Calculations on TiNCl adsorbed on N/Ti-terminated TiN(100) with rev-vdW-DF2 yield a shortest Ti–N bond length between adsorbate and surface of 1.93 Å, a minimum Ti-Ti bond length between adsorbate and surface of 2.74 Å, a shortest Cl–Ti bond length between adsorbate and surface of 2.69 Å, a shortest N–Ti bond length between adsorbate and surface of 1.84 Å, a Ti–Cl bond length in the adsorbate of 2.39 Å and a Ti–N bond length in the adsorbate of 1.78 Å.
With rev-vdW-DF2, we obtain for Ti(OiPr)4 adsorbed on bare cubic TaN(100), distorted (undissociated, 0.65 molecules/nm²) (remark: the thin slab distorts; the surface is metastable, as it has a lower form) a shortest bond from adsorbate Ti to surface N of 2.00 Å.